DFT results

crystal  symmetry  system  functional  remark  energy of dissociatively adsorbed NH₃ with adjacent fragments, using the r²SCAN functional [eV]
orthorhombic AgCa₂N  Cmcm  (001) surface plane  DFT (r2SCAN)  on (001), N next to Ca, H to N  -1.66
orthorhombic Ba₄GeO₃  Cmcm  (110) surface plane  DFT (r2SCAN)  on (110), nearest to Ba and O  -0.82